r2SCAN on r2SCAN+rVV10 geometries predicts that a surface W atom (bonded to 10 W, and to O and Mo of the adsorbate; level with the adsorbate-free surface's top heavy atom; one of 3 alike) beside the adsorbed product of the step MoO2Cl* → MoO2* + Cl* (earlier: MoO2Cl2 dissociates at its bond to Cl) on adsorbate-free W(110) (coverage 0.88 per nm²) (remark: the product may have lower forms) has a Bader charge of W (ground state) of 0.30 e, a Bader charge of W (with the core hole, counting its charge) of -0.29 e and a range of the initial-state W 4f7/2 shifts over the like atoms (highest less lowest) of 0.30 eV.